DFT results

r2SCAN+U gives LiZnVF7 (P-1) (element: Li) a computed E_g of the Li-free host of 1.56 eV.

r2SCAN+U predicts that LiNi3O4 (Cmmm) (element: Li) has a computed E_g of the Li-free host of 1.21 eV.

r2SCAN+U gives LiFeVO4F (P-1) (element: Li) a computed E_g of the Li-free host of 0.71 eV.

r2SCAN+U predicts that Li3Co2(PO4)(P2O7) (P1) (element: Li) has a computed E_g of the Li-free host of 1.41 eV.

r2SCAN+U gives LiNiVF7 (C2221) (element: Li) a computed E_g of the Li-free host of 1.44 eV.